{"compound": "an extra Sn atom in amorphous WSi2", "system": "relaxed from the largest voids, mean over sites", "method": "r2SCAN", "remark": "a learned potential made the glass", "electrons lost by Sn at the lowest-barrier hop's transition state (Bader analysis) [e]": 0.30, "volume of the Bader basin of Sn at the easiest hop's saddle [Å³]": 18.7, "μ(Sn) at the saddle point, lowest-barrier hop [Bohr magnetons]": 0, "minimum Sn–neighbour separation at the saddle point of the most facile hop [Å]": 2.60}
{"compound": "an extra Sn atom in amorphous Hf41Si11N48", "system": "relaxed from the largest voids, mean over sites", "method": "r2SCAN", "remark": "a learned potential made the glass", "QTAIM charge of Sn at the equilibrium position [e]": -0.28, "atoms-in-molecules (AIM) volume of Sn at its stable site [Å³]": 25.4, "Sn magnetic moment at the energy minimum [Bohr magnetons]": 0, "minimum interatomic distance to Sn at its resting site [Å]": 2.36}
{"compound": "MoP", "space_group": "P-6m2", "system": "Sn migration by the vacancy mechanism, on Mo's site, paired with a vacancy of Mo", "method": "r2SCAN", "remark": "a structure wasn't relaxed in its final electronic state", "Bader charge of Sn in the lowest-energy configuration [e]": 0.95, "local magnetic moment on Sn in the most stable configuration [Bohr magnetons]": 0, "ground-state relaxation volume [Å³]": 9.1, "shortest Sn-P distance in the lowest-energy state [Å]": 2.58, "shortest Sn-Mo distance in the lowest-energy state [Å]": 3.16}
{"compound": "Ru2Al3", "space_group": "No. 139", "system": "Sn substitutional on Ru", "method": "r2SCAN", "Bader charge on Sn [e]": -0.91, "Sn magnetic moment [Bohr magnetons]": 0, "V_rel [Å³]": 10.9, "d_min(Sn-Al) [Å]": 2.75, "d_min(Sn-Ru) [Å]": 2.80}
{"compound": "Sn interstitial in hydrogenated amorphous silicon carbonitride (a-SiCN:H, 21 at.% H)", "system": "total cell charge +1, mean over cells of the lowest-energy site", "method": "r2SCAN", "remark": "the glass is a bond-switching model; the guest binds to a flaw of the glass in some cells; charge or spin leaves the guest in some cells", "Bader charge of Sn [e]": 1.33, "net spin magnetization [Bohr magnetons]": 1}
{"compound": "added Sn atom in a-Ta4N", "system": "atom relaxed after insertion at the largest voids, unweighted mean over sites", "method": "r2SCAN", "remark": "a learned potential made the glass", "QTAIM charge of Sn at the equilibrium position [e]": -0.88, "atoms-in-molecules (AIM) volume of Sn at its stable site [Å³]": 21.5, "Sn magnetic moment at the energy minimum [Bohr magnetons]": 0, "minimum interatomic distance to Sn at its resting site [Å]": 2.69}
{"compound": "MoN", "space_group": "No. 62", "system": "Sn diffusion via vacancies, substituting for Mo, with an Mo vacancy partner, cell setting b < c < a", "method": "r2SCAN", "remark": "a structure wasn't relaxed in its final electronic state", "net Bader charge of the Sn atom in the transition state [e]": 1.63, "magnetic moment of Sn at the transition state [Bohr magnetons]": 0, "relaxation volume at the saddle point [Å³]": 5.2, "shortest Sn-N interatomic distance at the saddle point [Å]": 2.19, "shortest Sn-Mo interatomic distance at the saddle point [Å]": 2.66}
{"compound": "clean Ge(100)-p(2×2) surface with asymmetric dimers", "system": "Sn atom (in C6H18N3Sn; bonded to 3 N, and to Ge of the surface) of the adsorbed product of the step Sn(NMe2)4 → Sn(NMe2)3* + NMe2*, surface coverage 0.78 nm⁻²", "method": "r²SCAN on r²SCAN+rVV10 geometries", "remark": "the product may have lower forms", "Bader charge on Sn in the ground state [e]": 1.33}